Calculated properties

- La1 Rh1 Si2 (Pnma): r2SCAN meta-GGA reflectance (450 nm) 45 %, reflectance (550 nm) 47 %, reflectance (633 nm) 48 %, reflectance (650 nm) 49 %
- La4 Sb1 Se2 Sn1 (P2/m): r2SCAN+rVV10 reflectance (450 nm) 33 %, reflectance (550 nm) 33 %, reflectance (633 nm) 32 %, reflectance (650 nm) 32 %
- Bi1 Mg1 Ni4 (F4̄3m): r2SCAN meta-GGA reflectance (450 nm) 53 %, reflectance (550 nm) 58 %, reflectance (633 nm) 64 %, reflectance (650 nm) 65 %
- Au2 Bi2 Ca1 (P2₁/m): r2SCAN+rVV10 reflectance (450 nm) 56 %, reflectance (550 nm) 56 %, reflectance (633 nm) 57 %, reflectance (650 nm) 57 %
- CmCu₂P₂ (P3̄m1): r2SCAN meta-GGA reflectance (450 nm) 39 %, reflectance (550 nm) 39 %, reflectance (633 nm) 38 %, reflectance (650 nm) 38 %
- Ga1 La2 Ni4 Sb3 (P4̄m2): r2SCAN meta-GGA reflectance (450 nm) 39 %, reflectance (550 nm) 46 %, reflectance (633 nm) 45 %, reflectance (650 nm) 44 %
- Ga3 Ni1 Ru2 (P4/mmm): r2SCAN meta-GGA reflectance (450 nm) 43 %, reflectance (550 nm) 46 %, reflectance (633 nm) 43 %, reflectance (650 nm) 42 %
- β-NbH: r2SCAN meta-GGA reflectance (450 nm) 50 %, reflectance (550 nm) 53 %, reflectance (633 nm) 55 %, reflectance (650 nm) 56 %
- B2 ErCd: r2SCAN meta-GGA reflectance (450 nm) 49 %, reflectance (550 nm) 49 %, reflectance (633 nm) 51 %, reflectance (650 nm) 51 %
- Ni4 Sc3 Zn1 (R3̄m): r2SCAN meta-GGA reflectance (450 nm) 39 %, reflectance (550 nm) 41 %, reflectance (633 nm) 48 %, reflectance (650 nm) 49 %
- Al1 Ca1 Cu1 Pd1 (R3m): r2SCAN meta-GGA reflectance (450 nm) 52 %, reflectance (550 nm) 63 %, reflectance (633 nm) 69 %, reflectance (650 nm) 70 %
- Cu5 Ni1 Zn1 (Cm): r2SCAN meta-GGA reflectance (450 nm) 61 %, reflectance (550 nm) 66 %, reflectance (633 nm) 68 %, reflectance (650 nm) 69 %
- Fe3 Nb2 V1 (P6₃/mmc): r2SCAN meta-GGA reflectance (450 nm) 55 %, reflectance (550 nm) 61 %, reflectance (633 nm) 62 %, reflectance (650 nm) 62 %
- Ag1 Ba2 Rh1 (R3m): r2SCAN+rVV10 reflectance (450 nm) 49 %, reflectance (550 nm) 45 %, reflectance (633 nm) 42 %, reflectance (650 nm) 41 %
- As1 Ge2 Sc6 Se3 (C2/m): r2SCAN meta-GGA reflectance (450 nm) 36 %, reflectance (550 nm) 39 %, reflectance (633 nm) 43 %, reflectance (650 nm) 43 %
- Hf1 N1 (P6₃/mmc): r2SCAN meta-GGA reflectance (450 nm) 28 %, reflectance (550 nm) 32 %, reflectance (633 nm) 49 %, reflectance (650 nm) 50 %
- Au1 Er1 (Cmcm): r2SCAN meta-GGA reflectance (450 nm) 58 %, reflectance (550 nm) 61 %, reflectance (633 nm) 65 %, reflectance (650 nm) 65 %
- Pt2Mo-type MoNi₂ (Immm): r2SCAN meta-GGA reflectance (450 nm) 65 %, reflectance (550 nm) 63 %, reflectance (633 nm) 59 %, reflectance (650 nm) 59 %
- In6 Mg1 Sn1 (P4/mmm): r2SCAN meta-GGA reflectance (450 nm) 90 %, reflectance (550 nm) 90 %, reflectance (633 nm) 90 %, reflectance (650 nm) 89 %
- Br1 Ir1 La2 (R3̄m): r2SCAN+rVV10 reflectance (450 nm) 34 %, reflectance (550 nm) 22 %, reflectance (633 nm) 31 %, reflectance (650 nm) 34 %
- Bi3 Ca5 O1 (I4/mcm): r2SCAN+rVV10 reflectance (450 nm) 41 %, reflectance (550 nm) 30 %, reflectance (633 nm) 32 %, reflectance (650 nm) 32 %
- PrIr4B4 (P42/n): r2SCAN meta-GGA reflectance (450 nm) 45 %, reflectance (550 nm) 48 %, reflectance (633 nm) 48 %, reflectance (650 nm) 48 %
- Rh6IrPt (P4/mmm): r2SCAN meta-GGA reflectance (450 nm) 77 %, reflectance (550 nm) 81 %, reflectance (633 nm) 82 %, reflectance (650 nm) 82 %
- Ge2 In1 Mg1 Y1 (P3m1): r2SCAN meta-GGA reflectance (450 nm) 54 %, reflectance (550 nm) 47 %, reflectance (633 nm) 51 %, reflectance (650 nm) 51 %
- Mo1 Si3 V12 (Pmmm): r2SCAN meta-GGA reflectance (450 nm) 59 %, reflectance (550 nm) 59 %, reflectance (633 nm) 63 %, reflectance (650 nm) 63 %
- La5 Se4 Zn1 (I4/mmm): r2SCAN+rVV10 reflectance (450 nm) 22 %, reflectance (550 nm) 33 %, reflectance (633 nm) 46 %, reflectance (650 nm) 47 %
- Pt3 Si5 Zn1 (C2/c): r2SCAN meta-GGA reflectance (450 nm) 35 %, reflectance (550 nm) 41 %, reflectance (633 nm) 51 %, reflectance (650 nm) 53 %
- hexagonal close-packed Pd: r2SCAN meta-GGA reflectance (450 nm) 65 %, reflectance (550 nm) 66 %, reflectance (633 nm) 68 %, reflectance (650 nm) 69 %
- HfRh2P2 (P-3m1): r2SCAN meta-GGA reflectance (450 nm) 48 %, reflectance (550 nm) 44 %, reflectance (633 nm) 46 %, reflectance (650 nm) 47 %
- N1 Pd1 Sc3 (Pm3̄m): r2SCAN meta-GGA reflectance (450 nm) 39 %, reflectance (550 nm) 40 %, reflectance (633 nm) 39 %, reflectance (650 nm) 37 %
- Al9 Mg2 Sr3 (Immm): r2SCAN meta-GGA reflectance (450 nm) 66 %, reflectance (550 nm) 63 %, reflectance (633 nm) 61 %, reflectance (650 nm) 61 %
- Al4 Pt1 Sr2 Zn3 (P4̄m2): r2SCAN meta-GGA reflectance (450 nm) 55 %, reflectance (550 nm) 55 %, reflectance (633 nm) 61 %, reflectance (650 nm) 63 %